Calculated properties

At the transition-state theory on HSE06-D3(BJ)//r²SCAN+rVV10 with a ωB97M-V cluster correction level, the etch step (*Si)GeHF2 + HF(g) + H2O(g) → *SiH + GeHF3(g) + H2O(g) (HF breaking the last Ge-Si back bond, with H2O as the proton's relay) on H/Si(111) at a coverage of one H on every top-layer Si atom (cell area 1.15 nm²) (remark: r2SCAN+rVV10 missed its lab check on barriers) shows a log10 of the rate constant in s⁻¹ for reaction from the adsorbed state at 25 °C of -22.0, a log10 of the rate constant in s⁻¹ for reaction from the adsorbed state at 250 °C of -7.8 and a log10 of the rate constant in s⁻¹ for reaction from the adsorbed state at 600 °C of -0.2.
At the transition-state theory on HSE06-D3(BJ)//r²SCAN+rVV10 with a CCSD(T) cluster correction level, the etch step (*O)3SiF + HCl(g) + H2O(g) → (*O)2SiClF + *OH + H2O(g) (HCl breaking the Si-O back bond, with H2O as the proton's relay) on (101) surface of α-cristobalite SiO₂ with a single-silanol density of 4.9 nm⁻² (cell area 1.63 nm²) (remark: r2SCAN+rVV10 missed its lab check on barriers; a lower adsorbed state, with the proton already passed, may exist; the products lie above the transition state) shows a log10 of the rate constant in s⁻¹ for reaction from the adsorbed state at 25 °C of -16.3, a log10 of the rate constant in s⁻¹ for reaction from the adsorbed state at 250 °C of -3.8 and a log10 of the rate constant in s⁻¹ for reaction from the adsorbed state at 600 °C of 2.9.
At the transition-state theory on HSE06-D3(BJ)//r²SCAN+rVV10 with a ωB97M-V cluster correction level, the reaction SiH2CH3* + H* → SiH2* + CH4(g) (elimination from an adsorbed fragment; the group's CH3 leaves with the other site's H) at two bonded surface atoms (Ge-SiH2CH3 and Ge-H) on silicon (110) passivated with hydrogen except at the sites involved (cell area 1.25 nm²) (remark: not checked against measurements) shows a log10 of the rate constant of crossing the barrier in s⁻¹ (from the start of the path, 400 °C) of -7.1, a log10 of the rate constant of crossing the barrier in s⁻¹ (from the start of the path, 600 °C) of -2.4, a log10 of the rate constant of crossing the barrier in s⁻¹ (from the start of the path, 800 °C) of 0.6 and a log10 of the rate constant of crossing the barrier in s⁻¹ (from the start of the path, 1000 °C) of 2.7.